First-principles data

ordered Mg$_{0.75}$Zn$_{0.25}$O, slab model of the (100) surface, about 8 Å thick, with Cu for the outermost Mg by PBE -> mean distance to the nearest neighbour 2.078 Å, height between the outermost atoms 6.734 Å, distance from a replaced site to the nearest atom of the rest of the film 1.990 Å
Au [I4/mmm], (100) surface, 15.2 Å film by LDA -> mean distance to the nearest neighbour 2.786 Å, distance between the film's outermost nuclei 13.54 Å, shortest distance between two atoms 2.764 Å
ordered W$_{0.5}$Mo$_{0.5}$Se$_2$ [C2/m, monoclinic], two-dimensional structure, 1 layer by r2SCAN+D3(BJ) -> mean distance to the nearest neighbour 2.528 Å, height between the outermost atoms 3.326 Å, lattice constant a 3.304 Å, lattice constant b 5.724 Å
FeCo$_2$Ni$_2$ [C2/m, monoclinic], (100) surface plane, 14.2 Å film by PBEsol -> mean distance to the nearest neighbour 2.411 Å, distance between the film's outermost nuclei 13.21 Å, shortest distance between two atoms 2.356 Å